Simulation summary

Crystal  Symmetry  Case  Functional  Remark  log10 of the equilibrium concentration of dissolved Cl in atoms per host atom at 100 °C  log10 of the equilibrium concentration of dissolved Cl in atoms per host atom at 400 °C  log10 of the equilibrium concentration of dissolved Cl in atoms per host atom at 800 °C
N1 Nb1  P-6m2, #187  Cl at an interstitial site, Cl on the N site with the host atom pushed off it, p(Cl2) = 1 bar, assuming no compound formation  RPBE on rescaled r²SCAN geometries  not checked against measurements; the small cell strains the interstitial, raising its energy  -114.0  -65.3  -42.6
B2 Nb1  P6/mmm, #191  Cl at an interstitial site, p(HCl) = p(H2) = 1 bar, assuming no compound formation  r²SCAN+rVV10 on rescaled r²SCAN geometries  not checked against measurements; the real crystal is probably full of vacancies, unlike this ideal one; the small cell strains the interstitial, raising its energy  -169.2  -96.3  -62.4
Ti  P63/mmc  Cl trapped at a vacancy, vacancies in equilibrium, under 1 bar each of HCl and H2, if no compound forms  RPBE on rescaled r²SCAN geometries  not checked against measurements  -29.1  -18.0  -12.8
N1 Ti2  P42/mnm, #136  Cl at an interstitial site, kick-out configuration with Cl on the N site, in equilibrium with 1 bar HCl and 1 bar H2, provided no compound precipitates  r²SCAN  not checked against measurements; the lowest interstitial has a host atom off its site, which may take a high barrier to reach; in the undisturbed crystal it would dissolve less, bind to vacancies more strongly and perhaps move faster  -39.6  -24.2  -16.9
Si2 Ta1  P6222, #180  Cl at an interstitial site, p(HCl) = p(H2) = 1 bar, assuming no compound formation  r²SCAN  not checked against measurements  -108.8  -62.5  -41.0